DFT results

[r2SCAN] BiGa2IrO8 [Cmmm, #65]: Bader volume averaged over Bi sites = 12.7 Å3, Bader volume averaged over Ga sites = 7.2 Å3, Bader volume averaged over Ir sites = 11.0 Å3, Bader volume averaged over O sites = 11.9 Å3
[r2SCAN+rVV10] C7H13CoN6 [P21/m, #11]: Bader volume averaged over Co sites = 7.7 Å3, Bader volume averaged over C sites = 9.0 Å3, Bader volume averaged over N sites = 16.6 Å3, Bader volume averaged over H sites = 5.3 Å3
[r2SCAN] Pd15P2 [R-3, #148]: Bader volume averaged over Pd sites = 15.5 Å3, Bader volume averaged over P sites = 10.6 Å3
[r2SCAN] NiPt6Ag [P4/mmm, #123]: Bader volume averaged over Ni sites = 9.8 Å3, Bader volume averaged over Pt sites = 16.1 Å3, Bader volume averaged over Ag sites = 13.3 Å3
[r2SCAN] CuZr4Se8 [F-43m]: Bader volume averaged over Cu sites = 15.4 Å3, Bader volume averaged over Zr sites = 13.7 Å3, Bader volume averaged over Se sites = 31.5 Å3
[r2SCAN] Mg4Pt2Zn [R-3m, #166]: Bader volume averaged over Mg sites = 6.3 Å3, Bader volume averaged over Pt sites = 39.9 Å3, Bader volume averaged over Zn sites = 18.4 Å3
[r2SCAN] La2AgAl2 [C2/m, #12]: Bader volume averaged over La sites = 25.3 Å3, Bader volume averaged over Ag sites = 29.0 Å3, Bader volume averaged over Al sites = 23.2 Å3
[r2SCAN] FeCo2 [C2/m, #12]: Bader volume averaged over Fe sites = 10.9 Å3, Bader volume averaged over Co sites = 11.4 Å3
[r2SCAN] Ag8In4Ga [Pmm2, #25]: Bader volume averaged over Ag sites = 19.3 Å3, Bader volume averaged over In sites = 20.9 Å3, Bader volume averaged over Ga sites = 18.0 Å3
[r2SCAN] BaIr2GaGe [I4mm, #107]: Bader volume averaged over Ba sites = 24.8 Å3, Bader volume averaged over Ir sites = 22.4 Å3, Bader volume averaged over Ga sites = 16.6 Å3, Bader volume averaged over Ge sites = 18.1 Å3
[r2SCAN] BaMg4In2 [P42/mnm, #136]: Bader volume averaged over Ba sites = 30.1 Å3, Bader volume averaged over Mg sites = 13.3 Å3, Bader volume averaged over In sites = 55.0 Å3
[r2SCAN+rVV10] ordered Ba0.5Ca0.5Te [Pmmn, #59]: Bader volume averaged over Ba sites = 28.6 Å3, Bader volume averaged over Ca sites = 15.7 Å3, Bader volume averaged over Te sites = 53.1 Å3